First-principles data

Task: estimate the GGA-PBEsol result for a neutral Al antisite on the Sb site (AlSb) in trigonal GaAl3As3Sb (space group P3m1, #156) (cell size N_atoms = 32).
Answer: calculated energy gap between occupied and unoccupied states 0.000 eV